Relaxed structures from a DFT study of the aqueous equilibrium [Au(C3H4N2)(H2O)3]³⁺ + C3H4N2 ⇌ [Au(C3H4N2)2(H2O)2]³⁺ + H2O; ligand, in any protonation state: imidazole

They can include metastable forms and fragments. Learned potentials proposed many of the starting structures.

A dissolved species (1 Au, 6 C, 12 H, 4 N and 2 O atoms, charge +3, singlet), relaxed in B3LYP-D4 in a continuum of water:
25
pbc="F F F"
Au 0.603 1.212 -0.08
C -2.994 -0.578 -1.061
C -1.645 -0.424 -1.223
N -1.251 0.568 -0.339
C -2.316 0.999 0.347
N -3.378 0.315 -0.084
H -3.702 -1.238 -1.556
H -0.945 -0.926 -1.883
H -2.321 1.768 1.117
C 2.082 -2.628 0.268
C 1.992 -1.426 -0.377
N 1.133 -0.638 0.371
C 0.705 -1.331 1.432
N 1.275 -2.537 1.382
H 2.646 -3.526 0.032
H 2.463 -1.07 -1.289
H 0.015 -0.982 2.197
O 2.522 1.908 0.167
O 0.025 3.142 -0.494
H 3.163 1.478 -0.436
H -0.518 3.232 -1.303
H -4.328 0.444 0.266
H 1.128 -3.273 2.075
H 2.858 1.764 1.076
H 0.788 3.745 -0.604

A dissolved species (1 Au, 6 C, 12 H, 4 N and 2 O atoms, charge +3, singlet), relaxed in B3LYP-D4 in a continuum of water:
25
pbc="F F F"
Au 0.441 1.166 0.461
C 0.037 -2.39 2.529
C -0.123 -1.036 2.419
N 0.391 -0.676 1.183
C 0.845 -1.768 0.557
N 0.639 -2.811 1.363
H -0.221 -3.077 3.331
H -0.549 -0.311 3.107
H 1.299 -1.805 -0.431
C -0.943 0.019 -3.257
C 0.02 0.541 -2.438
N -0.507 0.538 -1.156
C -1.744 0.029 -1.186
N -2.02 -0.286 -2.453
H -0.951 -0.155 -4.33
H 1.018 0.91 -2.656
H -2.406 -0.109 -0.335
O 0.498 3.104 -0.22
O 1.401 1.776 2.174
H -0.241 3.35 -0.812
H 1.497 2.749 2.23
H 0.896 -3.773 1.137
H 2.301 1.401 2.257
H -2.903 -0.692 -2.768
H 1.324 3.304 -0.706

A dissolved species (1 Au, 6 C, 12 H, 4 N and 2 O atoms, charge +3, singlet), relaxed in B3LYP-D4 in a continuum of water:
25
pbc="F F F"
Au -0.007 1.193 -0.562
C 2.699 -1.617 0.808
C 1.791 -1.176 -0.114
N 1.351 0.062 0.325
C 1.958 0.365 1.478
N 2.779 -0.643 1.779
H 3.288 -2.53 0.851
H 1.429 -1.631 -1.032
H 1.812 1.268 2.068
C -2.656 -1.699 0.754
C -1.741 -0.712 0.995
N -1.338 -0.235 -0.241
C -1.974 -0.908 -1.206
N -2.777 -1.797 -0.616
H -3.223 -2.329 1.433
H -1.35 -0.314 1.927
H -1.862 -0.763 -2.278
O 1.409 2.66 -0.815
O -1.457 2.286 -1.524
H 3.374 -0.673 2.609
H -3.387 -2.445 -1.117
H 2.075 2.421 -1.492
H 1.033 3.523 -1.083
H -1.106 3.038 -2.043
H -2.12 2.657 -0.906

A dissolved species (1 Au, 6 C, 12 H, 4 N and 2 O atoms, charge +3, singlet), relaxed in B3LYP-D4 in a continuum of water:
25
pbc="F F F"
Au -1.087 0.704 0.157
C -0.608 -3.257 -0.911
C -1.146 -2.28 -0.12
N -0.671 -1.072 -0.606
C 0.134 -1.299 -1.65
N 0.177 -2.618 -1.847
H -0.72 -4.338 -0.887
H -1.819 -2.341 0.73
H 0.663 -0.549 -2.232
C 2.87 0.657 1.355
C 1.612 0.123 1.346
N 0.835 0.952 0.552
C 1.59 1.953 0.086
N 2.824 1.787 0.567
H 3.78 0.333 1.852
H 1.21 -0.762 1.832
H 1.262 2.76 -0.566
O -1.464 2.582 0.905
O -3.079 0.355 -0.209
H 0.715 -3.074 -2.586
H 3.608 2.412 0.373
H -2.384 2.882 0.758
H -1.296 2.655 1.866
H -3.337 0.554 -1.132
H -3.668 0.882 0.367

A dissolved species with 12 outer waters (1 Au, 6 C, 36 H, 4 N and 14 O atoms, charge +3, singlet), relaxed in B3LYP-D4 in a continuum of water:
61
pbc="F F F"
Au 0.29 -0.202 1.071
C 1.116 -3.656 -1.083
C 0.587 -3.011 0.004
N 0.788 -1.658 -0.197
C 1.416 -1.484 -1.365
N 1.622 -2.682 -1.916
H 1.172 -4.713 -1.327
H 0.094 -3.398 0.89
H 1.713 -0.53 -1.794
C 4.377 -0.161 1.844
C 3.197 -0.83 1.66
N 2.224 0.128 1.433
C 2.797 1.337 1.473
N 4.099 1.182 1.721
H 5.378 -0.528 2.054
H 2.974 -1.892 1.677
H 2.291 2.288 1.328
O -0.165 1.313 2.334
O -1.653 -0.601 0.69
H 2.083 -2.845 -2.839
H 4.79 1.969 1.81
H -0.61 2.042 1.77
H -0.863 1.022 3.03
H -1.804 -0.548 -0.333
H -2.303 0.09 1.091
O -2.055 0.703 3.961
H -2.75 0.777 3.269
H -2.063 -0.227 4.241
O 2.799 -3.189 -4.378
H 2.516 -2.586 -5.084
H 3.768 -3.128 -4.379
O -0.419 1.92 -1.572
H -0.901 1.076 -1.735
H 0.51 1.665 -1.467
O 4.927 4.815 4.016
H 5.551 5.475 4.357
H 4.146 5.33 3.758
O -1.732 -2.876 -2.905
H -1.283 -3.025 -3.752
H -1.312 -3.494 -2.285
O -5.552 0.812 0.116
H -5.287 0.416 -0.75
H -6.184 0.186 0.502
O -4.63 -0.142 -2.289
H -4.938 0.356 -3.062
H -4.714 -1.102 -2.533
O 5.913 3.219 2.012
H 6.047 3.754 1.214
H 5.58 3.85 2.697
O -3.314 1.139 1.569
H -2.874 1.957 1.255
H -4.163 1.041 1.057
O -1.958 -0.371 -1.82
H -1.768 -1.234 -2.26
H -2.908 -0.18 -2.026
O -4.537 -2.772 -2.938
H -3.564 -2.913 -2.92
H -4.894 -3.38 -2.272
O -1.355 2.949 0.738
H -1.012 2.643 -0.148
H -1.2 3.905 0.785
